When Cu2 In1 Se4 Tl1 (space group I-4, #82) is calculated with GGA-PBEsol, the theoretical density is 6.417 g/cm3, the ⟨dNN⟩ is 2.458 Å, the a is 5.804 Å, the unit-cell parameter c is 11.71 Å, the average distance d_avg from In to the 4 nearest atoms is 2.625 Å and the average distance d_avg from Tl to the 4 nearest atoms is 2.705 Å.

We ran r²SCAN on TiMo (space group Cmmm) and found that its theoretical density is 7.532 g/cm3, its ⟨dNN⟩ is 2.663 Å, its a is 3.180 Å, its lattice parameter b is 4.666 Å, its unit-cell parameter c is 4.274 Å and its average nearest-neighbor distance at the 8-coordinate Ti site is 2.743 Å.

We ran r²SCAN+D3(BJ) on Al2 Mg1 O6 Sn1 (space group P-3m1, #164) and found that its theoretical density is 4.406 g/cm3, its ⟨dNN⟩ is 1.872 Å, its a is 3.077 Å, its unit-cell parameter c is 13.46 Å and its average nearest-neighbor distance at the 4-coordinate Al site is 1.815 Å.

When Pb1 Se2 (space group Pa-3, #205) is calculated with GGA-PBEsol, the theoretical density is 6.652 g/cm3, the ⟨dNN⟩ is 2.596 Å, the a is 7.144 Å and the Se-site bond distance averaged over the first neighbor shell is 2.371 Å.

We ran r²SCAN on Ca1 Co1 H6 Li1 (space group F-43m, #216) (biaxial ε∥ = -2%, (110) plane) and found that its theoretical density is 2.480 g/cm3, its ⟨dNN⟩ is 1.700 Å, its smallest first-neighbour distance of calcium is 2.345 Å, its distance from Ca to its farthest first-shell neighbor is 2.425 Å and its ε⊥ (normal to the (110) plane) is 1.513 %.

We ran r²SCAN on ordered Cd0.2Hg0.4Zn0.4Se (space group R3m, #160) and found that its theoretical density is 6.499 g/cm3, its ⟨dNN⟩ is 2.538 Å, its a is 4.202 Å, its unit-cell parameter c is 52.08 Å and its average nearest-neighbor distance at the 4-coordinate Se site is 2.587 Å.

We ran r²SCAN on LiLaAg2 (space group R-3m) and found that its theoretical density is 6.438 g/cm3, its ⟨dNN⟩ is 2.854 Å, its a is 4.648 Å, its unit-cell parameter c is 14.96 Å and its average nearest-neighbor distance at the 6-coordinate Li site is 2.760 Å.

When Hf2 N3 Ta1 (space group Immm, #71) is calculated with r²SCAN, the theoretical density is 14.26 g/cm3, the ⟨dNN⟩ is 2.224 Å, the a is 3.161 Å, the lattice parameter b is 4.472 Å, the unit-cell parameter c is 9.553 Å and the average nearest-neighbor distance at the 6-coordinate Ta site is 2.256 Å.